First-principles data

| Formula | Space group | Method | Optical dielectric constant | Index of refraction | Optical birefringence | Reflectance in the transparent region below the gap | Electronic polarizability [Å³ per formula unit] |
|---|---|---|---|---|---|---|---|
| Al2AsP | I-42d | HSE06 hybrid DFT | 7.70 | 2.78 | 0.000 | 0.221 | 14.3 |
| CsYZnTe3 | Cmcm | HSE06 hybrid DFT | 5.86 | 2.42 | 0.377 | 0.173 | 31.5 |